Simulation summary

[PBEsol] Cl diffusing along a symmetric Σ5 (210)[001] tilt boundary in BCC molybdenum (remark: the same calculation in r2SCAN missed its lab check; may depend on the cell's width): segregation energy relative to the most stable site in bulk Mo (negative = favourable) = -2.37 eV